First-principles data

We ran r2SCAN+rVV10 on the band of the antisymmetric Hf-N stretch of N bonded to two C and Hf (mixed with the rock of CH3 bonded to N; one mode per cell) at the reacting site after the step N-H* + Hf(NMe2)4 → N-Hf(NMe2)3* + HNMe2 on AlN(10-10) with NH₂ and H coadsorbed one per site on all first-layer Al and N atoms respectively (0.9 nm² cell) (remark: noisy force constants; the product may have lower forms; less sure, as it couples to atoms that were held) and found that its harmonic wavenumber is 523 cm-1.

When the reaction [C6H5N]H* + MoF6 → [C6H5N]MoF5* + HF at a full inhibitor layer of aniline (bound by aniline → C6H6N* + ½ H2; 4.5 per nm²), less one molecule per cell, on bare TiN(100) (1.78 nm² cell) is calculated with rev-vdW-DF2//r2SCAN+rVV10 (remark: not checked against measurements; the top may be a constrained point on the way into the layer), the transition-state energy (relative to the separated reactants) is -0.79 eV.

When a rhombohedral-stacked WS₂ bilayer in the AbA BcB configuration (at -4% biaxial strain, sites lettered from the bottom, anions in capitals) is calculated with rev-vdW-DF2 (remark: not checked against measurements), the valence band maximum relative to the vacuum above is -5.784 eV and the conduction band minimum relative to the vacuum above is -4.281 eV.

We ran r²SCAN on an In atom (bonded to 5 O; 2.83 Å from the defect) at an O vacancy (charge 0; the missing O was bonded to 3 In; nearest metals In at 1.8 Å, In at 2.2 Å, In at 2.3 Å, In at 2.8 Å and Ga at 3.8 Å) in amorphous In-Ga oxide (In:Ga = 3:1) (remark: such values missed their lab check, which had only other elements; a learned potential made the glass; the sign means little, as η is near 1) and found that its quadrupole coupling C_Q of ¹¹⁵In is 68 MHz and its field-gradient asymmetry η is 0.99.

We ran r2SCAN with half a core hole on an O atom (neighbours Zn at 1.95 Å (which has 4 O), In at 2.05 Å (5 O), In at 2.07 Å (5 O)) in low-density amorphous InGaZnO₄ (5.24 g/cm³) (defect-free, quenched sample 1, 1 eV broadening, energy scale calibrated to ZnO's measured peak) (remark: such values missed their lab check; a learned potential made the glass) and found that its onset of the O K-edge absorption (where the cross-section reaches 0.25 Mb) is 531.31 eV, its centroid of the O K-edge absorption (over 528 to 548 eV) is 538.41 eV, its peak energy of the O K-edge absorption (1st of 4 peaks) is 532.8 eV, its peak energy of the O K-edge absorption (2nd of 4 peaks) is 535.8 eV, its peak energy of the O K-edge absorption (3rd of 4 peaks) is 537.4 eV and its peak energy of the O K-edge absorption (4th of 4 peaks) is 539.0 eV.

When the gas-phase dissociative electron attachment e⁻ + AlCl(AsH3) → Al(AsH3)⁻ + Cl is calculated with r2SCAN-D4//ωB97X-D3(BJ) (remark: not checked against measurements), the thermochemical threshold energy at 0 K is 4.16 eV.

When graphene-supported Mg_2 cluster (lowest heaped or upright form) is calculated with r2SCAN+rVV10, the shortest Mg-Mg distance within the cluster is 2.97 Å, the shortest distance to a surface C atom is 2.50 Å, the net Hirshfeld spin moment on the cluster is 1.0 μB and the adhesion energy against the free cluster frozen in this shape (positive if bound) is 0.33 eV.

We ran rev-vdW-DF2 on the elementary step SiI₂OCH(CH₃)₂* → CH₃CH(CH₃)O* + SiI₂* over the Si termination of C49-TiSi₂(021) indexed with a < c < b (remark: not checked against measurements; an adsorbate has partly split) and found that its reaction energy (each species adsorbed separately) is -0.62 eV.

We ran PBEsol (partly with r2SCAN force constants) + T-matrix and Boltzmann transport on the H interstitial (Hᵢ) in monoclinic HfO₂ (charge +1, no free-carrier scattering, averaged over directions) (remark: the same calculation in r2SCAN missed its lab check on dopants that give free carriers; the defect's scattering is probably a little low; the host's anharmonic force constants fit less well than usual) and found that its lattice thermal conductivity at 300 K (1e17 defects/cm³) is 13.1 W/(m K), its lattice thermal conductivity at 300 K (1e18 defects/cm³) is 13.1 W/(m K), its lattice thermal conductivity at 300 K (1e19 defects/cm³) is 13.1 W/(m K), its lattice thermal conductivity at 300 K (1e20 defects/cm³) is 12.5 W/(m K) and its lattice thermal conductivity at 300 K (1e21 defects/cm³) is 9.62 W/(m K).

When the reaction aniline → NHPh* + H* (dissociative adsorption) on Ru(0001) clean surface (1.01 nm² cell) is calculated with RPBE//r2SCAN+rVV10 (remark: not checked against measurements), the adsorption energy before reaction (negative if bound) is -0.88 eV, the reaction energy (from the separated reactants to the product) is -0.58 eV and the reaction energy (from the separated reactants to the product, at the best site found) is -0.89 eV.

We ran LAK ΔSCF on r2SCAN geometries on an In atom (with a share of the trapped electrons; neighbours O at 2.18, 2.18, 2.23 and 2.42 Å; nearest metal Ga at 2.64 Å; 1.52 Å from the defect) at an O vacancy (charge 0; the missing O was bonded to 1 In and 2 Ga; nearest metals In at 1.5 Å, Ga at 1.8 Å, Ga at 2.5 Å, Ga at 3.4 Å and Ga at 3.7 Å) in amorphous In-Ga oxide (In:Ga = 1:5) (remark: not checked against measurements; a learned potential made the glass) and found that its core-level In 3d binding-energy shift (relative to its element's mean in the defect-free film) is -0.03 eV.

We ran GGA-PBEsol on rutile-type TiO₂ with 1 substitutional Al on the Ti sublattice and 1 interstitial H per 8-formula-unit cell (lowest arrangement found, (101) film clamped to the lattice of RuO2, space group P1, the ideal rutile cell's axes, single domain at 0 K and fixed strain) (remark: the same calculation in r2SCAN+rVV10 missed its lab check; for one orientation of the dopants; undoped rutile TiO2 comes out much too soft) and found that its mean static permittivity is 131, its static permittivity normal to the film is 157, its static permittivity along a is 145, its static permittivity along b is 92.7 and its static permittivity along c is 155.

When an O atom (bonded to 1 In and 3 Zn at 1.89 to 2.41 Å) in amorphous indium zinc oxide with an atomic In:Zn ratio of 1:5 (defect-free, quenched sample 2) is calculated with r2SCAN with semicore states (remark: such values missed their lab check; a learned potential made the glass), the quadrupole coupling C_Q of ¹⁷O is 3.82 MHz.

When substitutional Mn on the Mo site in freestanding 2H-MoSe₂ monolayer is calculated with HSE (remark: a hybrid suits the metal reservoir poorly; not checked against measurements), the formation energy when neutral (from α-Mn and bcc Mo) is 2.29 eV.

When gaseous Ge(OH)(OtBu) (name: (tert-butoxo)(hydroxo)germanium) is calculated with ωB97M-V//ωB97X-D3(BJ), the change in the cation's energy on relaxing from the neutral's geometry is -0.36 eV.

When a Ta atom (bonded to 5 Cl, and to 2 Ni and Si of the surface) of intact adsorbed TaCl5 on bare Pnma-NiSi(010) (shortest cell edge along b) (coverage 0.89 per nm²) is calculated with r2SCAN+rVV10 (remark: the thin slab distorts; the surface is metastable, as it has a lower form; at best metastable, as a reacted form is lower), the shortest bond length Ta-Cl is 2.27 Å, the longest bond length Ta-Cl is 2.62 Å, the shortest bond length Ta-Ni (to the surface) is 2.56 Å, the longest bond length Ta-Ni (to the surface) is 2.92 Å, the bond length Ta-Si (to the surface) is 3.10 Å and the height above the adsorbate-free surface's top heavy atom is 2.4 Å.

We ran DFT-LDA on cation-deficient wurtzite AlN with 2.08% of cation sites vacant to compensate Hf on 6.25% of cation sites ((0001) film at -2% biaxial strain, one quasi-random Al44Hf3N48 cell) (remark: the same calculation in r2SCAN+rVV10 missed its lab check) and found that its electromechanical coupling kt² is 5.7 %.

When ZnEt2 adsorbed on bare RuAl(110) (coverage 1.00 per nm², reacted: split into ZnC2H5 (on Ru) and C2H5 (on Ru), 1 Zn-C bond opened) is calculated with vdW-DF2 (remark: the same calculation in r2SCAN+rVV10 missed its lab check; other products may be lower), the reactive adsorption energy from the gas (negative if exothermic) is -1.33 eV.

We ran ωB97M-V//ωB97X-D3(BJ) on gas-phase cleavage of the Cl⁺–F bond in ClF⁺ to give Cl⁺ and F (remark: not checked against measurements) and found that its dissociation energy at 0 K is 3.13 eV.

We ran r²SCAN on Sb on Si's site next to interstitial Cl in diamond cubic Si (space group Fd-3m) (charge 0) (remark: such values missed their lab check; one k-point can split like atoms by about 0.3 eV; the frozen core may make Si's shifts 10 to 20% too large) and found that its initial-state Si 2p binding-energy shift from the perfect crystal (mean over 2 atoms 4.0 Å from the defect's centre) is 0.01 eV, its initial-state Si 2p binding-energy shift from the perfect crystal (mean over 2 atoms 4.1 Å from the defect's centre) is 0.00 eV, its initial-state Si 2p binding-energy shift from the perfect crystal (mean over 2 atoms 4.4 Å from the defect's centre, the lower in value of 2 sorts there) is 0.07 eV, its initial-state Si 2p binding-energy shift from the perfect crystal (mean over 2 atoms 4.4 Å from the defect's centre, the higher in value of 2 sorts there) is 0.13 eV, its initial-state Si 2p binding-energy shift from the perfect crystal (one atom 4.5 Å from the defect's centre) is 0.13 eV and its initial-state Si 2p binding-energy shift from the perfect crystal (one atom 4.6 Å from the defect's centre, the lower in value of 2 sorts there) is 0.05 eV.

We ran r²SCAN on oxygen vacancy with incorporated hydrogen near the interface between amorphous HfO₂ and the amorphous SiO₂ beneath it (1.2 Å into the amorphous HfO2 from interface 1) (remark: one site in one model; a metastable level in HSE06; the glass itself may hold the carrier; the same calculation in HSE06 missed its lab check) and found that its transition level above valence band of amorphous HfO2 (+1/0) is 3.82 eV.

When the gas-phase dissociative ionization e⁻ + NbEtCl4 → NbCl4 + C2H5⁺ + 2 e⁻ is calculated with PBE0-D3(BJ)//ωB97X-D3(BJ) (remark: not checked against measurements), the thermochemical threshold energy at 0 K is 9.67 eV.

When a single Mo adatom on Cu(100) with Pd in a quarter of its top layer is calculated with transition-state theory on r2SCAN+rVV10 (remark: not checked against measurements; the added element's arrangement is assumed; the prefactor is assumed, and may be tenfold off), the rate per path of exchange with a surface atom (25 °C) is 0.054 s⁻¹, the rate per path of exchange with a surface atom (100 °C) is 31 s⁻¹, the rate per path of exchange with a surface atom (250 °C) is 43000 s⁻¹ and the rate per path of exchange with a surface atom (400 °C) is 2.4e+06 s⁻¹.

When an N DB with two Si back bonds near the Si₃N₄/Al₀.₂₅Ga₀.₇₅N interfaces on the polar faces (1.8 Å into the amorphous Si3N4 from interface 2, the N face, (000-1), of Al0.25Ga0.75N against Si3N4, total charge 0, reaction: among the atoms of N• + H2, a step that breaks N-H and N-H and forms N-Si, N-H and Si-H) is calculated with r2SCAN + harmonic transition-state theory (remark: one path at one site in one model; a more direct path may be much lower; the products have a lower arrangement; only H's modes are counted; no tunnelling; not checked against measurements), the kinetic isotope effect on the reverse rate, hydrogen over deuterium (at 125 °C) is 1.6 and the kinetic isotope effect on the reverse rate, hydrogen over deuterium (at 400 °C) is 1.5.